DFT results

Within DFT-PBE, PbSnSeTe (space group P4/mmm) (-1.5% uniaxial strain along [100]) is found to have a strain energy per atom of 1.217 meV atom⁻¹ and a uniaxial stress (+ tensile, − compressive) of -0.774 GPa.
Within DFT-PBEsol, Pb4HfZrSn2O12 (space group Amm2) (+0.5% biaxial strain in the (100) plane) is found to have an a of 8.137 angstrom, a unit-cell edge length b of 8.245 angstrom, a lattice constant c of 8.398 angstrom, a ρ_calc of 9.005 g cm⁻³, an avg. NN distance r_NN of 2.128 angstrom and a shortest O nearest-neighbour distance of 1.980 angstrom.